DFT results

compound & space group & method & remark & result \\
\hline
orthorhombic Ta$_3$W$_2$Mo$_3$ & Pmmm, no. 47 & DFT (r2SCAN) & metallic, and in good metals electrons carry most of the heat & ratio of bulk to shear moduli (K/G) 2.52; longitudinal speed of sound 5.13 km/s; shear wave velocity 2.61 km/s; average sound velocity 2.93 km/s; θ$_D$ 343 K; minimal lattice thermal conductivity (k$_{min}$) 0.89 W/(m K) \\
Sr2AlRuO6 & R-3m & DFT (r2SCAN) & - & linear pressure coefficient of E$_g$ -11.7 meV/GPa; theoretical volumetric deformation potential of the energy gap 1.68 eV; theoretical volume deformation potential of the minimum direct band gap 1.29 eV; fractional change in magnetic moment per fractional change in volume 0.19; hydrostatic bulk modulus 144 GPa \\
monoclinic C$_{16}$H$_{14}$CdN$_4$O$_2$Se$_2$ & P2$_1$/c, no. 14 & r2SCAN+rVV10 shifted to the HSE06 gap & - & long-wavelength refractive index 1.81; ε$_∞$ 3.28; refractive index at 589 nm 1.86; birefringence in the long-wavelength limit 0.401; birefringence at 589 nm 0.447; V$_d$ 21 \\
triclinic CuC$_3$N$_2$H$_4$Cl$_3$ & P$\bar{1}$, no. 2 & r2SCAN+rVV10 & - & 1s-projected electron count per H site in the occupied bands 0.6; occupied H 1s band center relative to the valence band maximum -7.91 eV; 3p-projected electron count per Cl site in the occupied bands 5.6; occupied Cl 3p band center relative to the valence band maximum -2.09 eV \\
orthorhombic Cr$_4$GaAl & Cmmm, no. 65 & DFT (r2SCAN) & - & mean atoms-in-molecules (AIM) basin volume for Cr 13.2 Å³; mean atoms-in-molecules (AIM) basin volume for Ga 15.9 Å³; mean atoms-in-molecules (AIM) basin volume for Al 11.7 Å³ \\
rhombohedral Sb$_3$As$_2$ & R$\bar{3}$m, no. 166 & r2SCAN+rVV10 & - & Sb–As nearest-neighbor distance 2.89 angstrom \\
YMg2Cu9 & P63/mmc & DFT (r2SCAN) & - & intraband plasma frequency 4.66 eV; root mean square (RMS) electron velocity on the Fermi surface 5.31 ×10⁵ m/s; ρ$_0$ × λ 13.3 ×10⁻¹⁶ Ω m²; min. plasma freq. 3.63 eV; maximum Drude plasma frequency 6.24 eV; ρ × λ (best axis) 7.91 ×10⁻¹⁶ Ω m² \\
orthorhombic Ti$_3$PtN & Cmcm, no. 63 & DFT (r2SCAN) & - & imaginary part of the interband dielectric function at 0.5 eV 71; imaginary part of the interband dielectric function at 0.75 eV 50; imaginary part of the interband dielectric function at 1 eV 37; imaginary part of the interband dielectric function at 1.25 eV 30; imaginary part of the interband dielectric function at 1.5 eV 28; imaginary part of the interband dielectric function at 2 eV 22 \\
hexagonal Nb$_2$Fe$_3$Ga & P6$_3$/mmc, no. 194 & DFT (r2SCAN) & - & E$_f$ -0.19 eV atom⁻¹ \\
Pd2CuAl3 & P4/mmm & DFT (r2SCAN) & - & ⟨q$_{Bader}$⟩(Pd) -1.91 e; ⟨q$_{Bader}$⟩(Cu) -1.28 e; ⟨q$_{Bader}$⟩(Al) 1.70 e \\
triclinic Ce$_6$OsBr$_{10}$ & P$\bar{1}$, no. 2 & r2SCAN+U & - & electron band mass 38.00 m0 \\
monoclinic BaTiS$_3$ & Cc, no. 9 & DFT (r2SCAN) & - & effective electron mass at 9° to the ab-plane normal 0.52 m0; electron mass 9° off the a-axis 1.0 m0; electron mass parallel to the b-axis 1.8 m0 \\